Computed values

Formula  Space group  Method  Remark  Result  observed
Fm-3m Rh(100) on Cmcm VB(010)  -  r2SCAN+rVV10  -  work of separation 5.86 J/m²; shortest distance across 2.30 Å; contact potential 1.22 eV  -
MnFe5RhPt  P4mm  r2SCAN meta-GGA  -  volume 13.0 Å³ per atom  -
I4/mmm WSi$_2$ (001) deposited on Fm-3m MgO (100)  -  r2SCAN+rVV10  -  shortest distance across 1.75 Å; interface dipole 1.94 eV  -
Cmc2$_1$ Al$_4$CO$_4$ (010) deposited on C2/c SrAl$_4$O$_7$ (100)  -  r2SCAN+rVV10  -  work of separation 1.31 J/m²; shortest distance across 1.73 Å; interface dipole 1.61 eV  -
I4/mmm In(001) on Fm-3m KBr(100)  -  r2SCAN+rVV10  this method failed a lab check: work of separation  work of separation 0.253 J/m²  -
P6$_3$mc GaN (0001)A/Pmn2$_1$ AgCd$_2$GaS$_4$ (110) interface, lattice match 2  -  r2SCAN+rVV10 with HSE06 band edges  -  valence offset (film less substrate) -0.0118 eV; conduction offset (film less substrate) 0.962 eV  -
P4/nmm BiOBr (001) deposited on Fd-3m C (100)  -  r2SCAN+rVV10  -  shortest distance across 3.05 Å  -
Fm-3m CaF$_2$ (110) deposited on Ia-3 La$_2$O$_3$ (110)  -  r2SCAN+rVV10  -  work of separation 1.66 J/m²; shortest distance across 2.25 Å; interface dipole 0.719 eV  -
P4/mmm Ba$_2$Nb$_5$O$_9$ (001) deposited on F-43m InAs (100), lattice match 2  -  r2SCAN+rVV10  -  shortest distance across 2.19 Å; interface dipole -0.349 eV  -
monolayer GaSe/Sb (01-12) interface  -  r2SCAN+rVV10 with HSE06 band edges  this method failed a lab check: a barrier's change between two contacts, against spectra  electron barrier 0.752 eV; hole barrier 2.24 eV  -
Fm-3m BaF$_2$ (111) deposited on Pc Ag$_2$ZnSiS$_4$ (010)  -  r2SCAN+rVV10  -  work of separation 0.430 J/m²; shortest distance across 1.95 Å; interface dipole -1.11 eV  -
Gd$_3$MgO (1 1 0) surface  Pm-3m  r2SCAN meta-GGA  -  surface energy 0.99 J/m²  -
Imma Zn$_2$SnO$_4$ (001) [spinel (100)] deposited on Fm-3m LaP (100)  -  r2SCAN+rVV10  -  work of separation 1.71 J/m²; shortest distance across 2.27 Å; interface dipole 0.0719 eV  -
ScCuSn  P6$_3$mc  r2SCAN+rVV10  -  net magnetic moment 0.00 μB per atom  -
F-43m ZnS(110) on F-43m BeSe(100), fit 2  -  r2SCAN+rVV10 with HSE06 band edges  -  valence offset (film less substrate) -0.968 eV; conduction offset (film less substrate) -0.899 eV  -
Hf8Ga4N  P4/mmm  r2SCAN meta-GGA  -  net magnetic moment 0.00 μB per atom  -
TaW3  Immm  r2SCAN meta-GGA  -  net magnetic moment 0.00 μB per atom  -
Cmm2 V$_2$MoO$_8$ (010)/I4$_1$/amd ScVO$_4$ (110) interface  -  r2SCAN+rVV10 with HSE06 band edges  -  valence offset (film less substrate) 0.472 eV; conduction offset (film less substrate) -1.72 eV  -
I4$_1$md TaAs (103) deposited on Fm-3m CdF$_2$ (110), lattice match 3  -  r2SCAN+rVV10 with HSE06 band edges  this method failed a lab check: a barrier's change between two metals on one substrate  electron barrier 0.195 eV; hole barrier 5.03 eV  -
R-3m KNdS$_2$ (0001)/P6$_3$/mmc InSe (0001) interface  -  r2SCAN+rVV10 with HSE06 band edges  4f levels left out  valence offset (film less substrate) 1.20 eV; conduction offset (film less substrate) 3.15 eV  -
P4/nmm AgLaOS(102) on P4/nmm PrSF(001)  -  r2SCAN+rVV10  -  work of separation 1.25 J/m²; shortest distance across 2.36 Å; interface dipole -0.845 eV  -
Fm-3m MgSe (100) deposited on R-3m La$_2$GeI$_2$ (0001)  -  r2SCAN+rVV10  -  work of separation 0.246 J/m²; shortest distance across 3.56 Å; interface dipole 0.147 eV  -
ErSi on GaP(001)  -  r2SCAN with HSE06 band edges  this method failed a lab check: a barrier's change between two contacts on one III–V crystal; this method failed a lab check: a barrier's change between two nitrides or other such compounds on Si or Ge; 4f levels left out  electron barrier 0.980 eV; hole barrier 1.25 eV  -
BiMgZnInO$_6$  R3  r2SCAN meta-GGA  -  bulk modulus 155 GPa  -
Fm-3m Al (111) deposited on P4$_2$/mnm ZnF$_2$ (101)  -  r2SCAN+rVV10 with HSE06 band edges  this method failed a lab check: a barrier's change between two metals on one substrate  electron barrier 1.32 eV; hole barrier 4.83 eV  -
Fm-3m Au (100) deposited on R-3m CuAlO$_2$ (01-12)  -  r2SCAN+rVV10 with HSE06 band edges  this method failed a lab check: a barrier's change between two metals on one substrate  electron barrier 2.00 eV; hole barrier 1.50 eV  -
Pca2$_1$ ZrO$_2$ (100) deposited on 4H SiC (11-20)  -  r2SCAN+rVV10  -  work of separation 3.72 J/m²; shortest distance across 1.68 Å; interface dipole -0.493 eV  -
PdO$_2$ (palladium dioxide)  Pnnm  r2SCAN meta-GGA  -  net magnetic moment 0.00 μB per atom  -
P4$_2$/mnm GeO$_2$ (100)/Fd-3m Ge (100) interface  -  r2SCAN+rVV10 with HSE06 band edges  -  valence offset (film less substrate) -3.35 eV; conduction offset (film less substrate) -0.276 eV  the interface of Ge with GeO2: valence band offset = 3.8 eV (Ge's edge is the higher), conduction band offset = 0.6 eV (GeO2's edge is the higher)
C2/c LiTa$_3$O$_8$ (010) deposited on I4/mmm Sr$_4$As$_2$O (001)  -  r2SCAN+rVV10  -  work of separation 1.45 J/m²; shortest distance across 2.43 Å; interface dipole 1.66 eV  -
P6$_3$/mmc Ti (10-10) deposited on P6$_3$mc BeO (11-20)  -  r2SCAN+rVV10 with HSE06 band edges  this method failed a lab check: a barrier's change between two metals on one substrate  electron barrier 4.32 eV; hole barrier 5.28 eV  -
Fm-3m LiCl (100) deposited on F-43m CdTe (110)  -  r2SCAN+rVV10  -  work of separation 0.162 J/m²; shortest distance across 2.76 Å; interface dipole -0.316 eV  -